First-principles data

compound  space group  case  theory  result
wurtzite GaN  P63mc  Mn on Ga's site next to S on N's site, charge 0, spin 5/2, about Cs symmetry, nucleus: Ga with 3 N at 1.91 to 1.92 Å and 1 S at 2.23 Å, 3.72 Å from the atom with the most spin, mean of 2 alike  DD-PBE0 on HSE06 geometries  ⁶⁹Ga quadrupole coupling constant 34.1 MHz; net unpaired spin inside the atomic Voronoi polyhedron 0.008 electrons
beta-Ga2O3  C2/m  Os on Ga's site, charge +2, spin 3/2, on the Ga site with 6 O at a mean 2.00 Å, about Cs symmetry, nucleus: Ga with 4 O at 1.82 to 1.92 Å, 3.39 Å from the atom with the most spin  HSE06  ⁶⁹Ga quadrupole coupling constant 27.2 MHz; asymmetry parameter of the electric-field-gradient (EFG) tensor 0.04; net unpaired spin inside the atomic Voronoi polyhedron 0.005 electrons; net s-electron spin within the atom's projector augmented-wave sphere 0.002 electrons; PAW-sphere p spin population of the atom 0.004 electrons; N_d↑ − N_d↓ in the atom's PAW sphere 0.002 electrons